Simulation summary

1. rhombohedral C2F6 (space group R-3): r²SCAN+rVV10 E_form -1.84 eV/atom
2. TiVB4 (space group P6/mmm): r²SCAN E_form -0.94 eV/atom
3. Li3Sc4Ni4Zn3Sb7 (space group R3): HSE06 E_form -0.69 eV/atom
4. cubic AuIn5S8 (space group F-43m): r²SCAN E_form -0.68 eV/atom
5. monoclinic Ti7O11 (space group C2/m): r²SCAN E_form -3.18 eV/atom
6. Sn3Ta4O13 (space group R3m): r²SCAN E_form -2.61 eV/atom
7. cubic Li12MgZn12In4Ge16 (space group I-43m): PBEsol E_form -0.10 eV/atom
8. BaBi (space group P-62m): r²SCAN+rVV10 E_form -1.09 eV/atom
9. trigonal GaAsSe (space group P-3m1): r²SCAN+rVV10 E_form -0.44 eV/atom
10. rhombohedral Ni9MnTi6O24 (space group R3): r²SCANh E_form -2.33 eV/atom
11. triclinic Ag2GeO3 (space group P-1): r²SCAN E_form -0.94 eV/atom
12. orthorhombic GaAl3As4 (space group Pmn21): HSE06 E_form -0.56 eV/atom